{"formula": "Mg2CdZnTe2Se2", "sg": "Pmm2", "xc": "r2SCAN0", "mean atomic volume [Å³/atom]": 29.0}
{"formula": "zinc-blende MgTe", "xc": "PET-OMAD-S (machine-learned potential)", "isotropic average of the lattice thermal conductivity tensor at room temperature [W/mK]": 10.03, "average lattice thermal conductivity of the isotopically pure crystal at room temperature [W/mK]": 10.35}
{"formula": "orthorhombic AlNbO4", "sg": "P2_12_12", "xc": "evGW0@r2SCAN", "calculated direct gap E_g,dir [eV]": 4.459}
{"formula": "orthorhombic TaSi3CGe3", "sg": "Pmm2", "xc": "GFN1-xTB (tight binding)", "D(E) averaged from about 0.2 eV below to about 0.2 eV above E_F [states/eV per atom]": 0.740}
{"formula": "trigonal Mg2Lu3In", "sg": "P-3m1", "xc": "DFT-HSE06", "enthalpy of formation [eV per atom]": -0.26}
{"formula": "orthorhombic BaCa5HfO8", "sg": "Immm", "xc": "DFT-r2SCAN", "mean atomic volume [Å³/atom]": 15.5}
{"formula": "tetragonal Mg4Cu4As3P", "sg": "I4mm", "xc": "vdW-DF3-opt2", "mean atomic volume [Å³/atom]": 16.2}
{"formula": "orthorhombic Hf2AlN3", "sg": "Immm", "xc": "vdW-DF-C09", "D(E) averaged from about 0.2 eV below to about 0.2 eV above E_F [states/eV per atom]": 0.226}
{"formula": "rhombohedral Cu3TaS3Te", "sg": "R3m", "case": "+1.12% shear strain between [0001] and [1-100]", "xc": "DFT-PBEsol", "lowest zone-center optical phonon frequency (negative if imaginary) [cm⁻¹]": 79.75}
{"formula": "Cd2Hg3SSeTe3", "sg": "Cm", "xc": "DFT-r2SCAN", "highest Gamma-point phonon wavenumber of the calculated cell [cm⁻¹]": 258.9, "formation energy referenced to the Cm phases of Cd5SSeTe3 and Hg5SSeTe3 [meV per atom]": -2.862}
{"formula": "Nb6WZn", "sg": "I4/mmm", "xc": "HSEsol", "calculated band gap [eV]": 0.00}
{"formula": "B6Ge", "sg": "R-3m", "xc": "HISS", "compression modulus [GPa]": 178}
{"formula": "cubic LiScAuIn", "sg": "F-43m", "xc": "DFT-PBEsol", "mean atomic volume [Å³/atom]": 17.6}
{"formula": "tetragonal MgZn2O3", "sg": "I-4m2", "case": "+1% biaxial strain in the (001) plane", "xc": "DFT-PBEsol", "mean atomic volume [Å³/atom]": 11.8}
{"formula": "trigonal HfW2O8", "sg": "P-3m1", "xc": "optB88-vdW", "remark": "without LO-TO splitting", "highest optical phonon frequency at Γ [cm⁻¹]": 1027}
{"formula": "monoclinic Ba3Sr3As2PBr3", "sg": "Cm", "case": "+3.6% biaxial strain in the (010) plane", "xc": "N12-SX", "calculated direct gap E_g,dir [eV]": 2.052}